Calculated properties

a Si vacancy near the interface of SiO2 on Si(001) (model 3), 3.3 Å into the Si from interface 2, at a site bonded to 4 Si by HSE (remark: one site in one model; a metastable level; a nearby site is lower; a lower state of another sort isn't counted; the defect moves or rebonds away from this site; includes a wider rearrangement of the stack; this method missed its lab check) -> transition level above valence band of Si (0/-2) 0.92 eV, transition level above valence band of Si (-1/-2) 0.61 eV, transition level below conduction band of Si (-1/-2) 0.51 eV, transition level above valence band of amorphous SiO2 (-1/-2) 4.76 eV, transition level below conduction band of amorphous SiO2 (-1/-2) 2.71 eV